1. Gd5O4(SeO3)2Br3 (C2/m): DFT-r2SCAN electron DOS effective mass 4.6 m₀, effective conduction band density of states (300 K) 2.5e+20 cm^-3, CB1–CB2 separation within the CBM spin channel 0.10 eV, mh 6.8 m₀, valence band DOS mass 7.6 m₀, VB effective density of states at 300 K 5.3e+20 cm^-3
2. CsCrGe2Br8 (P-3): r²SCAN+U+rVV10 electron DOS effective mass 3.1 m₀, effective conduction band density of states (300 K) 1.4e+20 cm^-3, CB1–CB2 separation within the CBM spin channel 0.14 eV, energy of the opposite-spin conduction band minimum above the CBM 1.17 eV, mh 2.1 m₀, valence band DOS mass 3.1 m₀
3. K2TcI2Br4 (C2/m): r²SCAN+rVV10 electron DOS effective mass 3.7 m₀, effective conduction band density of states (300 K) 1.8e+20 cm^-3, CB1–CB2 separation within the CBM spin channel 0.00 eV, mh 4.9 m₀, valence band DOS mass 8.8 m₀, VB effective density of states at 300 K 6.5e+20 cm^-3
4. Li₂ScCl₅ (Cmcm, orthorhombic): DFT-r2SCAN electron DOS effective mass 3.5 m₀, effective conduction band density of states (300 K) 1.7e+20 cm^-3, energy of the next conduction band above the lowest one 0.00 eV, mh 2.0 m₀, valence band DOS mass 2.4 m₀, VB effective density of states at 300 K 9.4e+19 cm^-3